Calculated properties

compound & system & method & remark & Si 2p3/2 XPS binding energy referred to the vacuum level of the surface before adsorption and calibrated to a single measured peak [eV] & Si 2p3/2 binding energy shift relative to the substrate peak [eV] \\
\hline
clean Si(100)-p(2×2) surface with asymmetric dimers & Si atom (bonded to 3 H and N) of intact adsorbed SiH3(NMe2), surface coverage 0.85 nm⁻² & HSE06 ΔSCF on r²SCAN+rVV10 geometries & its lab check passed, but had no case like this; at best metastable, as a reacted form is lower & 106.32 & 2.03 \\
α-cristobalite SiO2(101) with 4.9 F per nm² & surface Si atom (bonded to F and 2 O, and to O of the adsorbate; 1.5 Å below the adsorbate-free surface's top heavy atom) beside adsorbed atomic O, coverage 0.61 per nm² & PBEsol ΔSCF on r²SCAN+rVV10 geometries & its lab check passed, but had no case like this; a bond of the surface opens & 109.72 & 0.21 \\